DFT results

At the HSEsol level, a neutral interstitial B atom in Mo2Ta (P-3m1) (periodic cell with 36 atoms) shows a density of states within about 0.4 eV of the Fermi level of 0.424 states/eV per atom.